Calculated properties

## gas-phase reaction HfCp2Cl2 + Si(OH)(CH3)(OSiH3)2 → Hf(OSi(CH3)(OSiH3)2)CpCl2 + CpH, second reactant: a molecular model of a silanol beside a methyl; surface modeled: a low-k organosilicate
r²SCAN-D4//ωB97X-D3(BJ) results
remark: not checked against measurements
enthalpy change from reactants to products at 298 K: -32.3 kJ mol⁻¹

## the gas-phase reaction Ti(OMe)4 + NH3 → Ti(NH2)(OMe)3 + MeOH
ωB97M(2)//PBE0-D3(BJ) results
remark: not checked against measurements
reaction enthalpy change, ΔH_rxn (298 K): 68.1 kJ mol⁻¹

## gas-phase reaction Ru(dmap)3 + H2O → Ru(OH)(dmap)2 + Hdmap, dmap: 1-dimethylamino-2-propoxo
ωB97M-V//PBE0-D3(BJ) results
remark: not checked against measurements
reaction enthalpy change, ΔH_rxn (298 K): 36.9 kJ mol⁻¹
reaction Gibbs free energy at 298 K and 1 bar: 12 kJ mol⁻¹
reaction Gibbs free energy at 500 K and 1 bar: -3 kJ mol⁻¹
reaction Gibbs free energy at 700 K and 1 bar: -18 kJ mol⁻¹

## the gas-phase reaction Rh(thd)3 + H2 → RhH(thd)2 + Hthd, thd: 2,2,6,6-tetramethyl-3,5-heptanedionato
PBE0-D3(BJ) results
remark: not checked against measurements
reaction enthalpy change, ΔH_rxn (298 K): 66.7 kJ mol⁻¹
entropy of reaction at 298 K and 1 bar: 105 J/(mol K)

## bimolecular gas-phase exchange TiF4 + AlCl3 → TiClF3 + AlCl2F
PW6B95-D3(BJ)//ωB97X-D3(BJ) results
remark: not checked against measurements
enthalpy change from reactants to products at 298 K: 2.0 kJ mol⁻¹

## gas-phase reaction Al(CH3CH(CH3)O)(CH3)2 + Si(OOH)(OSiH3)3 → Al(OOSi(OSiH3)3)(CH3)2 + CH3CH(CH3)OH, second reactant: a molecular model of a hydroperoxide; surface modeled: silica
ωB97M-V//ωB97X-D3(BJ) results
remark: not checked against measurements; the new group bends back onto the metal, which a surface may not allow
enthalpy change from reactants to products at 298 K: -47.0 kJ mol⁻¹
Gibbs free energy change for the reaction at 100 °C and 1 bar: -28.2 kJ mol⁻¹
Gibbs free energy change for the reaction at 200 °C and 1 bar: -24.6 kJ mol⁻¹
Gibbs free energy change for the reaction at 300 °C and 1 bar: -21.2 kJ mol⁻¹
Gibbs free energy change for the reaction at 400 °C and 1 bar: -18.1 kJ mol⁻¹

## the gas-phase ligand exchange Pt(acac)2 + Si2H6 → PtH(acac) + CH3C(O)CHC(CH3)OSiH2SiH3, acac: acetylacetonate
ωB97M-V//ωB97X-D3(BJ) results
remark: not checked against measurements
enthalpy change from reactants to products at 298 K: 119.5 kJ mol⁻¹
Gibbs free energy change for the reaction at 100 °C and 1 bar: 92.1 kJ mol⁻¹
Gibbs free energy change for the reaction at 200 °C and 1 bar: 85.0 kJ mol⁻¹
Gibbs free energy change for the reaction at 300 °C and 1 bar: 77.8 kJ mol⁻¹
Gibbs free energy change for the reaction at 400 °C and 1 bar: 70.7 kJ mol⁻¹

## the gas-phase oxidative addition Ir(acac)(CO) + HI → IrH(acac)I(CO), acac: acetylacetonate
PBE0-D3(BJ)//ωB97X-D3(BJ) results
remark: the same calculation in ωB97M-V missed its lab check on transition metals' reaction enthalpies
enthalpy change from reactants to products at 298 K: -241.4 kJ mol⁻¹

## the gas-phase reaction Si(CH3)3(NHSi(CH3)3) + SiH3OH → Si(CH3)3(OSiH3) + Si(CH3)3(NH2), second reactant: a molecular model of a lone silanol, in its smallest model; surface modeled: silica
PW6B95-D3(BJ)//ωB97X-D3(BJ) results
remark: not checked against measurements
enthalpy change from reactants to products at 298 K: -52.6 kJ mol⁻¹

## gas-phase reaction Ti(MeCp)(OtBu)3 → Ti(MeCp)(OH)(OtBu)2 + Me2C=CH2
PBE0-D3(BJ) results
remark: not checked against measurements
reaction enthalpy change, ΔH_rxn (298 K): 80.8 kJ mol⁻¹
entropy of reaction at 298 K and 1 bar: 195 J/(mol K)

## gas-phase reaction ZrCl3(OiPr) → ZrHCl3 + Me2CO
ωB97M(2)//PBE0-D3(BJ) results
remark: not checked against measurements
reaction enthalpy change, ΔH_rxn (298 K): 264.5 kJ mol⁻¹

## gas-phase abstraction pathway from SnCl4 + SiH3 to SnCl3 + SiH3Cl
PW6B95-D3(BJ)//ωB97X-D3(BJ) results
enthalpy change from reactants to products at 298 K: -117.4 kJ mol⁻¹

## bimolecular gas-phase exchange NbBr5 + Al(C2H5)3 → Nb(C2H5)Br4 + Al(C2H5)2Br
PBE0-D3(BJ)//ωB97X-D3(BJ) results
remark: not checked against measurements
enthalpy change from reactants to products at 298 K: -65.7 kJ mol⁻¹

## gas-phase reaction CoCp(chd) + NH3 → Co(NH2)(chd) + CpH, chd: 1,3-cyclohexadiene
ωB97M(2)//PBE0-D3(BJ) results
remark: not checked against measurements; far from the other functionals; a ground state's spin is unsure
reaction enthalpy change, ΔH_rxn (298 K): 367.4 kJ mol⁻¹

## gas-phase reaction CH3NCH2 → CH2N + CH3
r²SCAN-D4//PBE0-D3(BJ) results
molar enthalpy of reaction at 298 K: 273.8 kJ mol⁻¹

## the gas-phase reaction MoBr4 → MoBr3 + Br
ωB97M(2)//PBE0-D3(BJ) results
remark: not checked against measurements
molar enthalpy of reaction at 298 K: 282.0 kJ mol⁻¹

## bimolecular gas-phase exchange MoI4 + AlH(CH3)2 → MoHI3 + Al(CH3)2I
ωB97M-V//ωB97X-D3(BJ) results
remark: not checked against measurements
enthalpy change from reactants to products at 298 K: -41.4 kJ mol⁻¹
Gibbs free energy change for the reaction at 100 °C and 1 bar: -51.0 kJ mol⁻¹
Gibbs free energy change for the reaction at 200 °C and 1 bar: -54.2 kJ mol⁻¹
Gibbs free energy change for the reaction at 300 °C and 1 bar: -57.6 kJ mol⁻¹
Gibbs free energy change for the reaction at 400 °C and 1 bar: -61.1 kJ mol⁻¹

## gas-phase reaction ZrCpCl3 → ZrCpCl2 + Cl
CCSD(T)//PBE0-D3(BJ) results
remark: not checked against measurements
molar enthalpy of reaction at 298 K: 453.9 kJ mol⁻¹

## gas-phase reaction Rh(CH2CHCHCH2)Cp → Rh(CH2CHCHCH2) + Cp
rev-vdW-DF2//PBE0-D3(BJ) results
remark: not checked against measurements
molar enthalpy of reaction at 298 K: 436.5 kJ mol⁻¹

## the gas-phase insertion GeH4 + GeH2 → GeH3GeH3
r²SCAN-D4//ωB97X-D3(BJ) results
enthalpy change from reactants to products at 298 K: -205.0 kJ mol⁻¹

## bimolecular gas-phase exchange VOCl3 + BH3 → VH(O)Cl2 + BH2Cl
ωB97M-V//ωB97X-D3(BJ) results
remark: not checked against measurements
enthalpy change from reactants to products at 298 K: 20.4 kJ mol⁻¹
Gibbs free energy change for the reaction at 100 °C and 1 bar: 9.5 kJ mol⁻¹
Gibbs free energy change for the reaction at 200 °C and 1 bar: 6.6 kJ mol⁻¹
Gibbs free energy change for the reaction at 300 °C and 1 bar: 3.8 kJ mol⁻¹
Gibbs free energy change for the reaction at 400 °C and 1 bar: 1.0 kJ mol⁻¹

## the gas-phase reaction BiH2Me → BiH + CH4
ωB97M-V//PBE0-D3(BJ) results
remark: not checked against measurements; spin-orbit coupling is treated only roughly
reaction enthalpy change, ΔH_rxn (298 K): -30.4 kJ mol⁻¹
reaction Gibbs free energy at 298 K and 1 bar: -62 kJ mol⁻¹
reaction Gibbs free energy at 500 K and 1 bar: -84 kJ mol⁻¹
reaction Gibbs free energy at 700 K and 1 bar: -104 kJ mol⁻¹

## the gas-phase protolysis IrF6 + (CH3)3CNH2 → Ir((CH3)3CNH)F5 + HF
ωB97M-V//ωB97X-D3(BJ) results
remark: this method missed its lab check on transition metals' reaction enthalpies; spin-contaminated; strong spin-orbit coupling is left out
enthalpy change from reactants to products at 298 K: -139.6 kJ mol⁻¹
Gibbs free energy change for the reaction at 100 °C and 1 bar: -135.7 kJ mol⁻¹
Gibbs free energy change for the reaction at 200 °C and 1 bar: -134.2 kJ mol⁻¹
Gibbs free energy change for the reaction at 300 °C and 1 bar: -132.8 kJ mol⁻¹
Gibbs free energy change for the reaction at 400 °C and 1 bar: -131.4 kJ mol⁻¹

## gas-phase reaction BiH2(hmds) → BiH + SiMe3(NHSiMe3), hmds: bis(trimethylsilyl)amido
ωB97M-V//PBE0-D3(BJ) results
remark: not checked against measurements; spin-orbit coupling is treated only roughly
reaction enthalpy change, ΔH_rxn (298 K): -14.7 kJ mol⁻¹
reaction Gibbs free energy at 298 K and 1 bar: -62 kJ mol⁻¹
reaction Gibbs free energy at 500 K and 1 bar: -94 kJ mol⁻¹
reaction Gibbs free energy at 700 K and 1 bar: -125 kJ mol⁻¹

## gas-phase reaction IrCl(cod) + SiH4 → IrH(cod) + SiH3Cl, cod: 1,5-cyclooctadiene
CCSD(T)//PBE0-D3(BJ) results
remark: not checked against measurements
reaction enthalpy change, ΔH_rxn (298 K): 51.6 kJ mol⁻¹

## the gas-phase abstraction SiBr4 + CH3 → SiBr3 + CH3Br
PW6B95-D3(BJ)//ωB97X-D3(BJ) results
enthalpy change from reactants to products at 298 K: 65.0 kJ mol⁻¹

## the gas-phase reaction AlMe2(OiPr) + HF → AlMeF(OiPr) + CH4
r²SCAN-D4//PBE0-D3(BJ) results
reaction enthalpy change, ΔH_rxn (298 K): -194.7 kJ mol⁻¹

## reaction of SnCl4 with HCOOH to form Sn(HCOO)Cl3 and HCl in the gas phase
r²SCAN-D4//ωB97X-D3(BJ) results
enthalpy change from reactants to products at 298 K: 25.6 kJ mol⁻¹

## the gas-phase reaction cyclo[C(CH3)(SiH3)CHCHCHCH] → cyclo[CH(CH3)CHCHCHCH] + SiH2
r²SCAN+rVV10//PBE0-D3(BJ) results
remark: not checked against measurements
molar enthalpy of reaction at 298 K: 265.7 kJ mol⁻¹

## the gas-phase reaction Al(C2H5)2Cl → Al(C2H5)Cl + C2H5
CCSD(T)//PBE0-D3(BJ) results
remark: not checked against measurements
molar enthalpy of reaction at 298 K: 321.4 kJ mol⁻¹

## gas-phase reaction Hf(CH3O)(MeCp)2(CH3) → Hf(CH3O)(MeCp)(CH3) + MeCp
ωB97M-V//PBE0-D3(BJ) results
remark: not checked against measurements
molar enthalpy of reaction at 298 K: 397.7 kJ mol⁻¹

## gas-phase reaction CrO2(NMe2)2 → CrO2H(NMe2) + MeN=CH2
r²SCAN-D4//PBE0-D3(BJ) results
remark: not checked against measurements
reaction enthalpy change, ΔH_rxn (298 K): 166.5 kJ mol⁻¹